| formula | space group | case | theory | result |
|---|---|---|---|---|
| Cs₂CaEuBi₂ | No. 115 | - | r2SCAN+rVV10 | electron density-of-states effective mass 0.26 m_e; effective density of states in the conduction band at 300 K 3.3e+18 cm^-3; splitting between the lowest CB and the next like-spin CB 0.30 eV; E(VB) − E(VB−1) in the spin channel of the valence-band maximum 0.00 eV |
| NiRu₃Al₄ | No. 47 | 99Ru Mössbauer spectrum | DFT (r2SCAN) | mean IS (vs. metallic Ru) -0.40 mm/s |